LDA predicts that a (100)-oriented surface of Hf2IrSi2 (Immm) (5.6 Å film) has an electronic DOS in a window of about ±0.2 eV centered on the Fermi energy of 0.654 states/eV per atom.

PBEsol gives the (100) surface of TiW4 (I4/m) (10.6 Å film) an electronic DOS in a window of about ±0.2 eV centered on the Fermi energy of 0.769 states/eV per atom.

rev-vdW-DF2 gives a (100)-oriented surface of BaIrNiAs2 (I-4m2) (10.0 Å film) an electronic DOS in a window of about ±0.2 eV centered on the Fermi energy of 0.678 states/eV per atom.

r2SCAN+D3(BJ) gives a (10-11)-oriented surface of Be2Zr (P6/mmm) (9.2 Å film) an electronic DOS in a window of about ±0.2 eV centered on the Fermi energy of 0.514 states/eV per atom.

r2SCAN gives Sr2PdIn2 (C2/m) an electronic DOS in a window of about ±0.2 eV centered on the Fermi energy of 0.564 states/eV per atom.

HSE06 predicts that a (11-20) film of LaYCu2Si2 (about 8 Å thick (on the ordered crystal's own axes), with Ag for the outermost Cu) has an electronic DOS in a window of about ±0.2 eV centered on the Fermi energy of 0.210 states/eV per atom.

mBEEF gives a (100)-oriented surface of Mg2LaInSi (I4mm) (4.4 Å film) an electronic DOS in a window of about ±0.2 eV centered on the Fermi energy of 0.476 states/eV per atom.

r2SCAN predicts that a slab cut parallel to the (110) plane of Mn2CoZn (about 8 Å thick) has an electronic DOS in a window of about ±0.2 eV centered on the Fermi energy of 0.636 states/eV per atom, a spin polarization around the Fermi energy of -33.80 % and a maximum site-projected spin moment of 3.888 Bohr magnetons.

AM05 predicts that the (10-10) surface of Y2ZrZn3 (P-3m1) (12.6 Å film) has an electronic DOS in a window of about ±0.2 eV centered on the Fermi energy of 1.031 states/eV per atom.

BLYP predicts that TiPd4 (I4/m) has an electronic DOS in a window of about ±0.2 eV centered on the Fermi energy of 0.987 states/eV per atom.

HSE12 predicts that Zr3CoNi2Al3 (P-62m) has an electronic DOS in a window of about ±0.2 eV centered on the Fermi energy of 0.411 states/eV per atom.

r2SCAN gives a (010)-oriented surface of WAs2 (tungsten diarsenide) (C2/m) (6.6 Å film) an electronic DOS in a window of about ±0.2 eV centered on the Fermi energy of 0.498 states/eV per atom.

r2SCAN+SOC gives the (100) surface of NbRu3 (I4/mmm) (5.8 Å film) an electronic DOS in a window of about ±0.2 eV centered on the Fermi energy of 1.303 states/eV per atom.

HISS gives the (0001) surface of Pd6Ga8Al (R-3) (10.3 Å film) (remark: doubtful) an electronic DOS in a window of about ±0.2 eV centered on the Fermi energy of 0.292 states/eV per atom.

r2SCAN gives the (100) surface of La2SbTe3 (P4/nmm) (6.6 Å film) an electronic DOS in a window of about ±0.2 eV centered on the Fermi energy of 0.547 states/eV per atom.

r2SCAN gives a (110)-oriented surface of RuIr8 (I4/mmm) (5.7 Å film) (remark: doubtful) an electronic DOS in a window of about ±0.2 eV centered on the Fermi energy of 1.196 states/eV per atom.

HSE06 gives the (10-10) surface of Ni2Zn2Ge (P-3m1) (6.8 Å film) an electronic DOS in a window of about ±0.2 eV centered on the Fermi energy of 0.371 states/eV per atom.

HSE06 predicts that MnCoB2 (Pmc2_1) has an electronic DOS in a window of about ±0.2 eV centered on the Fermi energy of 0.177 states/eV per atom, a spin polarization around the Fermi energy of 39.57 % and a maximum site-projected spin moment of 3.067 Bohr magnetons.

PBEsol predicts that the (110) surface of NbPd2 (I4/mmm) (9.4 Å film) has an electronic DOS in a window of about ±0.2 eV centered on the Fermi energy of 0.804 states/eV per atom.

r2SCAN predicts that a (010)-oriented surface of MoPt5 (Cmmm) (5.9 Å film) has an electronic DOS in a window of about ±0.2 eV centered on the Fermi energy of 1.359 states/eV per atom.

HSE06 predicts that Zr2PdGe2 (P4/mbm) (remark: doubtful: the average over energy may be far from the value at the Fermi level itself, and can even change the other way) has an electronic DOS in a window of about ±0.2 eV centered on the Fermi energy of 0.352 states/eV per atom.

PBEsol gives LaIr2GeSi (I4mm) an electronic DOS in a window of about ±0.2 eV centered on the Fermi energy of 0.386 states/eV per atom, a polycrystalline shear modulus in the Voigt-Reuss-Hill approximation of 98.81 GPa, a VRH Young's modulus of 244.6 GPa, a single-crystal elastic constant C11 of 292.2 GPa, a single-crystal elastic constant C12 of 125.1 GPa and a single-crystal elastic constant C13 of 92.75 GPa.

PBEsol predicts that a (10-10)-oriented surface of Co (cobalt) (P6/mmm) (11.2 Å film) has an electronic DOS in a window of about ±0.2 eV centered on the Fermi energy of 0.876 states/eV per atom, a spin polarization around the Fermi energy of -64.17 % and a maximum site-projected spin moment of 1.821 Bohr magnetons.

HISS predicts that the (010) surface of AgCu2AuSn2 (Cmcm) (18.9 Å film) has an electronic DOS in a window of about ±0.2 eV centered on the Fermi energy of 0.261 states/eV per atom.